DFT results

| formula | system | functional | remark | lower bound on log10(r_uptake on Cu(111) / r_uptake on SiO₂) at 150 °C | orders of magnitude by which uptake on Cu(111) is faster than on SiO₂ at 150 °C, upper limit |
|---|---|---|---|---|---|
| bare Cu(111) versus amorphous SiO2 with 4.1 OH per nm² | initial uptake of bis(hexafluoroacetylacetonato)copper with no inhibitor, precursor at 10 Pa | transition-state theory on r2SCAN+rVV10 (no better than guessing on published processes) | this method missed its lab check on sticking probabilities; first steps on ideal surfaces, not a film's selectivity; one patch of a glass that a learned potential made; the limits are for a further step that takes 1 s or no time; the slab has a lower form; this approach missed its lab check on selectivity; uptake on Cu(111) may be too high | 0.0 | 3.2 |